Computed values

[MACE-MPA-0 (machine-learned potential)] Cs₂NaCoC₆N₆ [Fm3̄m], (001) plane strained biaxially by +3.6%: strain energy = 7.705 meV per atom, ⟨σ_∥⟩ (tension positive) = 1.531 GPa
[optPBE-vdW] ZrRuFeSi [F4̄3m]: volume = 14.3 Å³ per atom
[HSE06] SrSnO₃ [Imma], +3.6% strain along the [010] axis, no transverse cell relaxation (remark: doubtful): direction-averaged hole mass m_h (harmonic mean) = 1.649 m_0
[vdW-DF-C09] ordered Hf₀.₅Zr₀.₅S₁.₅Te₀.₅ [P3m1]: N(E) within ~0.2 eV of E_F = 0.263 states/eV per atom
[r2SCAN] MoAs₂ [C2/m], (010) plane strained biaxially by -2%: N(E) within ~0.2 eV of E_F = 0.350 states/eV per atom, strain energy = 15.36 meV per atom, ⟨σ_∥⟩ (tension positive) = -7.238 GPa
[SevenNet-l3i5 (machine-learned potential)] Y₈Fe [P6̄2m]: c44 = 13.30 GPa, Poisson's ratio (Voigt–Reuss–Hill average) = 0.394, polycrystalline longitudinal elastic wave velocity v_l = 3.501 km s⁻¹, isotropic aggregate V_S = 1.462 km s⁻¹, Debye temperature derived from elastic moduli = 159.0 K
[LDA] Ta₅Mn₄Ni [P4/mmm]: N(E) within ~0.2 eV of E_F = 0.604 states/eV per atom
[PBEsol] CoPd [R3̄m], under 3 GPa pressure: volume = 12.6 Å³ per atom
[MS-PBEl] MgB₄ [Pnma], (001) plane strained biaxially by +3.6% (remark: doubtful: the gap is so narrow that the bands may be inverted): electron band mass = 0.45 m_0
[PET-OMat-S (machine-learned potential)] Bi₅SnS₅ [C2/m]: volume = 28.7 Å³ per atom
[r2SCAN] Hf₅In₂N₃ [R3̄m]: N(E) within ~0.2 eV of E_F = 0.325 states/eV per atom
[HSE06] InAl₅As₃Bi₃ [P3m1]: volume = 28.1 Å³ per atom